Calculated properties

Crystal  Space group  System  Functional  Remark  Highest optical phonon frequency at Γ [1/cm]
monoclinic Ca2Ge4AsP3  Pm  +6.75% shear strain between [010] and [001]  rVV10  without LO-TO splitting  300
GeP2  Pa-3  at 16 GPa  r2SCAN  without LO-TO splitting  535
orthorhombic Ti3Pb  Cmcm  -  SevenNet-0 (machine-learned potential)  doubtful; without LO-TO splitting  193
rhombohedral Hf2ZrN2  R-3m  -  PBEsol  without LO-TO splitting  502
cubic ZnCu7  Fm-3m  -  GFN1-xTB (tight binding)  without LO-TO splitting  138
orthorhombic MoPt  Amm2  -  HSE06  without LO-TO splitting  235
tetragonal ordered AuBr0.5I0.5  P-42_1m  +1% uniaxial strain along [110]  HSE06+D3(BJ)  doubtful: it relaxed to a cell whose proportions differ from the given one's by over 8%; without LO-TO splitting  239
tetragonal In3BN2P2  P-4m2  -  r2SCAN  without LO-TO splitting  645
cubic Li3Sn  Fm-3m  at 3 GPa  HSEsol  without LO-TO splitting  404
trigonal NaRhS2  P-3m1  -  PET-OMat-S (machine-learned potential)  without LO-TO splitting  317
monoclinic Nb4Pd  C2/m  -  HSE06  without LO-TO splitting  233
cubic NbMn  Pm-3m  -  r2SCAN  without LO-TO splitting  241
tetragonal GeSi4C4Sn  I-4  -  r2SCAN  without LO-TO splitting  763
Eu3Mg2Cu2P4  P-3m1  -  PBEsol  without LO-TO splitting  360
rhombohedral ordered Sn0.375Si0.625  R3m  at 8 GPa  MACE-MPA-0 (machine-learned potential)  without LO-TO splitting  460
tetragonal ordered Fe3Sn0.5Ge0.5  P4/mmm  on the lattice of Fe6GaGe  r2SCAN  without LO-TO splitting  324